tetragonal ordered Hf0.5Zr0.5O2 [P-4m2] by PBEsol -> atomic volume 11 A^3/atom
trigonal TaMo2N3 [P-3m1], -1.5% (10-10) biaxial strain by PBE -> electronic density of states near the Fermi level (within about 0.4 eV) 0.404 states/eV per atom
monoclinic Li2NiAlO4 [C2/m], -1.5% (001) biaxial strain by PET-OMat-S (machine-learned potential) -> atomic volume 8 A^3/atom
monoclinic NbRe3S4Se4 [Pm] by PBE+D3(BJ) -> mean distance d_avg of the 6 nearest atoms from the Re site 2.481 Å
MgRuO3 [R-3] by MACE-MPA-0 (machine-learned potential) (remark: doubtful: it relaxed to a cell whose proportions differ from the given one's by over 8%) -> c44 53.62 GPa, Poisson's ratio from the Hill-averaged bulk and shear moduli 0.369, longitudinal sound speed in the polycrystalline material 5.923 km/s, transverse elastic wave velocity in the polycrystal 2.695 km/s, Debye temperature (elastic) 408.6 K
monoclinic RhCu2Al6 [C2/m] by r²SCAN (remark: doubtful) -> electronic density of states near the Fermi level (within about 0.2 eV) 0.266 states/eV per atom
antimony selenide (Sb2Se3), two-dimensional structure by PBE+D3(BJ) -> average electron effective mass 0.13 m₀
In3AuSn [Cm] by PBEsol -> electronic density of states near the Fermi level (within about 0.2 eV) 0.372 states/eV per atom
tetragonal VWN2Se2 [P4/mmm] by PBE+D3(BJ) -> density 8.293 g cm⁻³, mean nearest-neighbour (NN) spacing 2.208 Å, lattice parameter along the a axis 4.029 Å, c-axis lattice parameter 5.191 Å, mean distance d_avg of the 4 nearest atoms from the V site 2.014 Å
trigonal GaAl2As3 [P3m1] by PBE+D3(BJ)-ATM+SOC -> calculated bandgap energy 1.0 eV
cubic KNbF3 [Pm-3m], under an applied pressure of 12 GPa by r²SCAN -> atomic volume 14 A^3/atom
MnP-type PdGe [Pnma] by PBE -> electronic density of states near the Fermi level (within about 0.4 eV) 0.287 states/eV per atom